Within r²SCAN, the U-Pd-Ga compound UPdGa in P31m is found to have a DOS near E_F (about ±0.4 eV) of 1.047 states/eV per atom, a degree of spin polarisation around E_F of 53.12 % and a largest single-site spin moment (m_max) of 2.361 Bohr magnetons.
The (110) surface of MgWRh2 in P4/mmm (8.1 Å film) was studied in r2SCAN+SOC, where its work function equals 4.59 eV.
Co2Pt3NiCuAu in P-1 was studied in HSE12, where its DOS near E_F (about ±0.4 eV) equals 0.256 states/eV per atom, its degree of spin polarisation around E_F equals -13.69 % and its largest single-site spin moment (m_max) equals 2.333 Bohr magnetons.
Within PET-OMat-S (machine-learned potential), As substituting for Sb (site 2 of 3) in Y6Sb5Se in C2/m (1 in 15) is found to have a substitution energy of -0.70 eV.
Within r²SCAN, a neutral fluorine vacancy (site 3 of 6) in nickel vanadium fluoride (NiV2F12) in P-1 (supercell of 45 atoms) is found to have a net spin magnetisation per cell of 7 Bohr magnetons and a largest single-site spin moment (m_max) of 1.747 Bohr magnetons.
Within HSE06, a neutral Ru vacancy (site 2 of 7) in Ti3Ta2Nb2Ru7 in Pm (28-atom cell) is found to have a DOS near E_F (about ±0.4 eV) of 0.401 states/eV per atom.
Within HSE06, Hf4Bi7Sb in I-42m is found to have a formation energy of -0.17 eV atom⁻¹.
Within LDA, the (110) surface of Ti-Cr-Ir-Zn compound TiCrIrZn in F-43m (6.4 Å thin film) is found to have a magnetic moment per atom of 0.64 μB/atom.
Ni substituting for Cu in PdCuF6 in R-3 (1 in 4) was studied in BEEF-vdW, where its DOS near E_F (about ±0.4 eV) equals 0.311 states/eV per atom, its degree of spin polarisation around E_F equals -90.13 %, its net spin magnetisation per cell equals 4.997 Bohr magnetons and its largest single-site spin moment (m_max) equals 1.615 Bohr magnetons.
A neutral Sc vacancy (site 2 of 3) in Sc6InAlN8 in P-42m (32-atom cell) was studied in HSE06, where its calculated occupied-unoccupied gap equals 0.000 eV.
The (100) surface of calcium yttrium silver sulfide (CaYAgS3) in P21/m (14.6 Å thin film) was studied in HSE06, where its calculated E_g^dir equals 1.843 eV.
Within HSE06, a neutral arsenic vacancy (next to 3 Ir and 6 Zr) in zirconium iridium arsenide (ZrIrAs) in P31m (supercell of 27 atoms) is found to have a DOS near E_F (about ±0.4 eV) of 0.404 states/eV per atom.
Within r²SCAN, a two-dimensional crystal of ordered InSe0.75S0.25 is found to have a conduction-band effective mass of 0.21 m0.
Within r²SCAN, the (100) surface of zirconium platinum germanide (ZrPt7Ge2) in I4/mmm (4.0 Å thin film) is found to have a surface energy σ of 1.88 J m⁻².
Within HISS, a (001)-oriented film of lanthanum tin oxide (La2SnO) (slab thickness of about 9 Å, indexed in the ordered cell, La atoms nearest the surface replaced with Lu) is found to have a calculated band gap of 0.00 eV.
Within rev-vdW-DF2, a neutral rhodium vacancy in calcium rhodium phosphide (CaRh4P3) in P4/mmm (32-atom cell, μ_i = μ_i(pure element)) (remark: doubtful: it includes the strain energy of another functional's geometry) is found to have an E_f of 1.60 eV.
Within PBEsol, calcium nickel phosphide (CaNi2P4) in Fddd is found to have a DOS near E_F (about ±0.4 eV) of 0.385 states/eV per atom.
Within HSE06, CaLa3Rh4Sn8 in Cm is found to have a formation energy of -0.88 eV atom⁻¹.
The (110) surface of Fe-Rh-Al compound FeRh2Al3 in P4/mmm (8.3 Å thin film) was studied in HSE06 (remark: doubtful: it includes the strain energy of another functional's geometry), where its surface energy σ equals 1.70 J m⁻².
Within PBEsol+D3, N substituting for O (site 1 of 6) in CdHg2SeO6 in P-1 (1 in 24) (remark: doubtful) is found to have a calculated largest energy gap near the Fermi level of 0.517 eV.
The (100) surface of Ni-Au-Sn compound Ni4Au2Sn7 in C2/m (6.6 Å thin film) was studied in r²SCAN, where its DOS near E_F (about ±0.2 eV) equals 0.622 states/eV per atom.
Within r²SCAN, Cd2OS in Cm is found to have a calculated band gap of 0.56 eV.
Within r²SCAN, the (110) surface of Hf-Au-Zn compound HfAu2Zn in Fm-3m (4.6 Å thin film) is found to have a work function of 4.40 eV.
Ag6RbCsTe3S in Cm was studied in PBEsol, where its arithmetic mean of the Voigt and Reuss shear moduli equals 7.31 GPa, its Hill-averaged Young's modulus equals 18.43 GPa, its energy of mixing ΔE_mix (reference states: CsRbAg6Te4 and CsRbAg6S4, both in space group C2/m) equals 1.048 meV/atom, its Poisson's ratio from the Hill-averaged bulk and shear moduli equals 0.260, its polycrystalline P-wave velocity equals 2.077 km/s and its isotropic aggregate V_S equals 1.183 km/s.